DFT results

A neutral V-on-Pt antisite (site 5 of 5) in TaVPt14 (space group P4/mmm) (32-atom cell, from the pure elements) was studied in optPBE-vdW (remark: doubtful: it includes the strain energy of another functional's geometry), where its ΔEf equals -1.4 eV.
Within r2SCAN+D3(BJ)-ATM, O_i[0] in tetragonal Sc2BiO (space group P4/nmm) (32-atom supercell, referenced to the pure elements) is found to have a ΔEf of -3.7 eV.
Within optB86b-vdW, a neutral Au-on-Sc antisite (6-fold site) in Sc3AuO6 (space group P-1) (30-atom cell, from the pure elements) (remark: doubtful: it includes the strain energy of another functional's geometry) is found to have a ΔEf of 9.8 eV.
V_Ga[0] in trigonal Sc3NiGa3Si2 (space group P31m) (27-atom supercell, referenced to the pure elements) was studied in TM (remark: doubtful: it includes the strain energy of another functional's geometry), where its ΔEf equals 1.8 eV.
Within r2SCAN+SOC, C_i[0] in NbO-type MoN (24-atom simulation cell, Mo-rich chemical potentials) is found to have a ΔEf of 0.1 eV.
Ne_i[0] in hexagonal BaNi3Zn2 (space group P6/mmm) (36-atom supercell, referenced to the pure elements) was studied in LDA (remark: doubtful: it includes the strain energy of another functional's geometry), where its ΔEf equals 1.6 eV.
Within SevenNet-l3i5 (machine-learned potential), V_Si[0] (site 1 of 2) in tetragonal SnSi2Ge3 (space group P-4m2) (24-atom supercell, referenced to the pure elements) is found to have a ΔEf of 2.0 eV.
Within PET-OMAD-S (machine-learned potential), a neutral Ga vacancy (3-fold site) in MoGa3 (space group P42/mnm) (32-atom cell, Ga-rich) is found to have a ΔEf of 2.2 eV.
Within r2SCAN, F_i[0] in hexagonal FrPbCO3F (space group P-6m2) (28-atom supercell, referenced to the pure elements) is found to have a ΔEf of -0.6 eV.
V_W[0] in trigonal CoNiW2P4 (space group P-3m1) (32-atom supercell, referenced to the pure elements) was studied in SevenNet-l3i5 (machine-learned potential), where its ΔEf equals 1.9 eV.
V_Ti[0] (site 2 of 2) in monoclinic Cu2Ti3O8 (space group C2/m) (26-atom supercell, referenced to the pure elements) was studied in r2SCAN (remark: not the ground state), where its ΔEf equals 13.6 eV.
Within r2SCAN+rVV10, Li_i[0] in trigonal ordered NbWS0.5Te3.5 (space group P3m1) (36-atom supercell, referenced to the pure elements) is found to have a ΔEf of -1.4 eV.
Within PBEsol, V_Ag[0] (site 2 of 4) in monoclinic Ag5Cu3 (space group Cm) (32-atom simulation cell, Cu-rich chemical potentials) is found to have a ΔEf of 1.2 eV.
Within r2SCAN+rVV10, V_Te[0] (site 4 of 5) in monoclinic ordered GeSb2S1.5Te2.5 (space group Cm) (42-atom supercell, referenced to the pure elements) is found to have a ΔEf of 1.3 eV.
Zr_i[0] in tetragonal ZrPd5As (space group P4/mmm) (28-atom supercell, referenced to the pure elements) was studied in r2SCAN+rVV10, where its ΔEf equals 1.7 eV.
Within MACE-MPA-0 (machine-learned potential), O_i[0] in hexagonal ordered TaSe1.5Te0.5 (space group P-6m2) (36-atom supercell, referenced to the pure elements) (remark: doubtful: it includes the strain energy of another functional's geometry) is found to have a ΔEf of -1.3 eV.
Cd_Hg[0] in tetragonal CdHgGeSe4 (space group I-4) (35-atom supercell, referenced to the pure elements) was studied in PET-OMat-S (machine-learned potential), where its ΔEf equals -0.8 eV.
A neutral Ti-on-Pd antisite in TiPdGe (space group P-6m2) (36-atom cell, from the pure elements) was studied in LDA (remark: doubtful: it includes the strain energy of another functional's geometry), where its ΔEf equals 1.1 eV.
Al_Zn[0] in orthorhombic Y3Zn2Al3 (space group Cmcm) (48-atom supercell, referenced to the pure elements) was studied in PBEsol, where its ΔEf equals -0.1 eV.
V_C[0] (site 2 of 2) in rhombohedral TiMoC (space group R3m) (24-atom supercell, referenced to the pure elements) was studied in HSE06 (remark: doubtful: it includes the strain energy of another functional's geometry), where its ΔEf equals 2.0 eV.
Within TM, V_Rh[0] (site 2 of 3) in monoclinic Rh5NiIn6 (space group P2/m) (24-atom supercell, referenced to the pure elements) (remark: doubtful: it includes the strain energy of another functional's geometry) is found to have a ΔEf of 1.2 eV.
V_Ti[0] in orthorhombic PbTi2O5 (space group Pmmn) (32-atom supercell, referenced to the pure elements) was studied in LDA (remark: doubtful: it includes the strain energy of another functional's geometry), where its ΔEf equals 12.7 eV.
Within PET-OMAD-S (machine-learned potential), V_Au[0] in tetragonal AuCuIn4 (space group P4/mmm) (24-atom supercell, referenced to the pure elements) is found to have a ΔEf of 1.2 eV.
Within r2SCAN+rVV10, V_Ni[0] in tetragonal BaCa2LaNi (space group P4/mmm) (30-atom supercell, referenced to the pure elements) is found to have a ΔEf of 0.4 eV.
V_Ba[0] (next to 9 Ba, 2 In and 2 Mg) in orthorhombic Ba6Mg2In (space group Fmmm) (27-atom supercell, referenced to the pure elements) was studied in r2SCAN+SOC (remark: doubtful: it includes the strain energy of another functional's geometry), where its ΔEf equals 1.5 eV.
V_Sc[0] (site 1 of 2) in monoclinic Sc6Ge2PTe3 (space group C2/m) (36-atom supercell, referenced to the pure elements) was studied in PBEsol, where its ΔEf equals 3.7 eV.
Te_i[0] in orthorhombic PbHgZn2Te4 (space group Pmm2) (32-atom supercell, referenced to the pure elements) was studied in r2SCAN (remark: doubtful: a reported test of magnetic order or of stability may not show what is said of it), where its ΔEf equals 0.7 eV.
Within PBEsol, V_As[0] (site 3 of 4) in orthorhombic ordered In0.875Ga0.125P0.25As0.75 (space group Pmm2) (32-atom supercell, referenced to the pure elements) is found to have a ΔEf of 2.4 eV.
Within PBEsol, V_Cd[0] (site 1 of 3) in rhombohedral Cd5HgTe6 (space group R3) (24-atom supercell, referenced to the pure elements) (remark: doubtful) is found to have a ΔEf of 2.5 eV.
Within r2SCAN, F_i[0] in orthorhombic Rb2P3 (space group Fmmm) (30-atom simulation cell, P-rich chemical potentials) is found to have a ΔEf of -3.2 eV.
Within PBEsol, V_Ti[0] in cubic Ti3Ge (space group Pm-3n) (32-atom simulation cell, Ge-rich chemical potentials) is found to have a ΔEf of 0.9 eV.
Within LDA, La_Y[0] in cubic LaYGaAl (space group F-43m) (32-atom supercell, referenced to the pure elements) (remark: doubtful: it includes the strain energy of another functional's geometry) is found to have a ΔEf of 0.1 eV.